Simulation summary

NbWMoSe6 [No. 156] by r²SCAN+rVV10 -> elastic constant C33 46.40 GPa, elastic constant C44 15.07 GPa, Poisson's ratio (Hill average) 0.232
RbAgHgS2 [No. 119] by GGA-PBEsol -> elastic constant C33 42.13 GPa, elastic constant C44 6.51 GPa, Poisson's ratio (Hill average) 0.337, longitudinal speed of sound in a polycrystal 2.721 km/s, transverse speed of sound in a polycrystal 1.350 km/s, elastic Debye temperature 155.8 K